Computed values

Q: What does r²SCAN give for the 119Sn Mössbauer spectrum of AgGa2Sn [C2/c]?
A: The isomer shift (IS) at the Sn site relative to CaSnO3 or SnO2 is 2.67 mm/s, the quadrupolar splitting for Sn is -0.71 mm/s, the tin electric field gradient (Vzz) is 8.48 ×10²¹ V/m² and the electric field gradient asymmetry η at the tin nucleus is 0.18.

Q: What does r²SCAN give for the Hf-Co-Ru compound Hf4Co3Ru [No. 139]?
A: The ωp is 3.88 eV, the √⟨v_F²⟩ is 4.59 ×10⁵ m/s, the ρ·λ is 15.7 ×10⁻¹⁶ Ω m², the min. plasma freq. is 3.67 eV, the maximum plasma energy ħω_p is 3.99 eV and the resistivity–mean free path product along the best axis is 14.8 ×10⁻¹⁶ Ω m².

Q: What does r²SCAN give for the Pt-Ag-Bi compound PtAgBi [No. 216]?
A: The elastic shear modulus is 14.0 GPa, the Young's modulus is 40.2 GPa, the Poisson ratio (ν) is 0.43, the calculated density is 12.5 g cm⁻³, the incompressibility K is 102 GPa and the AU is 0.01.

Task: estimate the r2SCAN+rVV10 result for the gadolinium cobalt iodide Gd7CoI12 [No. 1].
Answer: spin splitting between the valence band edges 0.55 eV and spin splitting between the conduction band edges 0.06 eV

Task: estimate the r²SCAN result for the lanthanum ruthenium iridium boride La2Ru2Ir3B4 [No. 69].
Answer: density of electronic states at εF 0.56 per eV per atom

Task: estimate the r²SCAN result for the calcium platinum gallium germanide Ca2Pt2GaGe3 [No. 8].
Answer: gallium electric field gradient (Vzz) 6.90 ×10²¹ V/m², electric field gradient asymmetry η at the gallium nucleus 0.17, magnitude of CQ(Ga) 28.5 MHz and highest Ga NQR frequency 14.3 MHz

Task: estimate the r2SCAN with spin–orbit coupling result for zinc dicyanamide [No. 62].
Answer: valence-band spin-splitting energy 0.00 meV, spin-splitting parameter α of the valence band 0.00 eV Å, conduction-band spin splitting 0.00 meV and conduction-band spin-splitting coefficient α 0.00 eV Å

Q: What does r²SCAN give for Ag8SiS6 [Pna21]?
A: The silicon electric field gradient (Vzz) is 0.59 ×10²¹ V/m² and the electric field gradient asymmetry η at the silicon nucleus is 0.53.